Task: estimate the LDA result for an indium dopant on a tin site in monoclinic Sn₂SrCs₂S₄ [No. 12] (1-in-6 replacement) (remark: doubtful: it includes the strain energy of another functional's geometry).
Answer: energy of substitution 0.03 eV

Task: estimate the MACE-MPA-0 (machine-learned potential) result for a palladium dopant on a phosphorus site in orthorhombic Ag₃PSe₄ [No. 31] (1-in-4 replacement) (remark: doubtful: it relaxed to a cell whose proportions differ from the given one's by over 8%).
Answer: energy of substitution 0.95 eV

Q: What does r2SCAN+rVV10 give for an arsenic dopant on a tin site in rhombohedral SnPb₃O₆ [No. 148] (1-in-4 replacement) (remark: doubtful)?
A: The energy of substitution is 1.82 eV.

Task: estimate the SCAN+rVV10 result for a gold dopant on a silver site in trigonal In₂Cu₂AgNi [No. 156] (1-in-6 replacement) (remark: doubtful: it includes the strain energy of another functional's geometry).
Answer: energy of substitution -0.47 eV

Task: estimate the r2SCAN+SOC result for an indium dopant on a zinc site in orthorhombic ZnAu₃Ba₄ [No. 25] (1-in-4 replacement).
Answer: energy of substitution -0.53 eV

Q: What does HSE06 give for a chlorine dopant on an oxygen site in karelianite (vanadium trioxide) (1-in-24 replacement) (remark: doubtful: it includes the strain energy of another functional's geometry)?
A: The energy of substitution is 4.66 eV.

Q: What does PBEsol give for an arsenic dopant on a silicon site (site 1 of 2) in orthorhombic PdIrNb₂Si₂ [No. 26] (1-in-8 replacement)?
A: The energy of substitution is 0.98 eV.

Task: estimate the HSE06 result for a selenium dopant on an oxygen site (site 3 of 3) in orthorhombic tantalum(V) oxide [No. 65] (1-in-30 replacement).
Answer: energy of substitution 4.82 eV

Q: What does r2SCAN give for a tellurium dopant on a sulfur site in tetragonal GaBiO₂S [No. 99] (1-in-6 replacement)?
A: The energy of substitution is 1.71 eV.

Q: What does PBEsol give for a copper dopant on a gold site (site 2 of 3) in tetragonal Au₃V₂ [No. 129] (1-in-24 replacement) (remark: not the ground state)?
A: The energy of substitution is 0.26 eV.

Q: What does TM give for a tellurium dopant on a phosphorus site in orthorhombic Sr₄PSe₂ [No. 63] (1-in-6 replacement) (remark: doubtful: it includes the strain energy of another functional's geometry)?
A: The energy of substitution is -0.58 eV.

Task: estimate the BEEF-vdW result for an indium dopant on a copper site in cubic CuPt₇ [No. 225] (1-in-4 replacement) (remark: doubtful).
Answer: energy of substitution -1.04 eV

Q: What does r2SCAN+rVV10 give for Sb substituting for Mg in Mg2SiO4 [Fd-3m] (1 in 16)?
A: The energy of substitution is 8.42 eV.

Q: What does PBEsol give for Hg substituting for Au in Hf4Pt3Au [Pm] (1 in 4)?
A: The energy of substitution is 1.00 eV.

Task: estimate the vdW-DF3-opt2 result for a bismuth dopant on a tin site (site 1 of 2) in tetragonal Sn₃CuPd₁₂ [No. 123] (1-in-6 replacement) (remark: doubtful: it includes the strain energy of another functional's geometry).
Answer: energy of substitution 1.00 eV

Q: What does MACE-MPA-0 (machine-learned potential) give for an aluminum dopant on a germanium site (9-fold site) in monoclinic Co₂CuGe₂ [No. 13] (1-in-12 replacement)?
A: The energy of substitution is -0.52 eV.

Q: What does r2SCAN give for an antimony dopant on a germanium site (4-fold site) in monoclinic IrTi₂Ge₂ [No. 12] (1-in-12 replacement)?
A: The energy of substitution is 1.14 eV.

Task: estimate the r2SCAN+D4+SOC result for B substituting for Ga (next to 1 P and 3 Sb) in Ga4Al2P3Sb3 [Pm] (1 in 8).
Answer: energy of substitution 1.12 eV

Q: What does r2SCAN give for a phosphorus dopant on a sulfur site (site 2 of 5) in a sheet of Sn₄ZrS₁₀ (1-in-20 replacement)?
A: The energy of substitution is 2.35 eV.

Task: estimate the vdW-DF-cx result for a gold dopant on a silver site in cubic InAgNi₄ [No. 216] (1-in-4 replacement) (remark: not the ground state; doubtful: it includes the strain energy of another functional's geometry).
Answer: energy of substitution -0.18 eV

Task: estimate the MACE-MPA-0 (machine-learned potential) result for a zirconium dopant on a hafnium site (site 2 of 4) in tetragonal ordered Hf₄.₅Ti₀.₅In [No. 123] (1-in-18 replacement).
Answer: energy of substitution -0.13 eV

Task: estimate the BEEF-vdW result for Pd substituting for Ag in Au5Ag [Cmmm] (1 in 6) (remark: doubtful: it includes the strain energy of another functional's geometry).
Answer: energy of substitution -0.22 eV

Task: estimate the MACE-MPA-0 (machine-learned potential) result for a cadmium dopant on an aluminum site (4-fold site) in orthorhombic AlSr [No. 63] (1-in-16 replacement).
Answer: energy of substitution -0.14 eV

Q: What does PBEsol give for an antimony dopant on a tin site in monoclinic SnSr₂F₈ [No. 12] (1-in-4 replacement) (remark: doubtful: two programs disagree under PBEsol)?
A: The energy of substitution is 2.01 eV.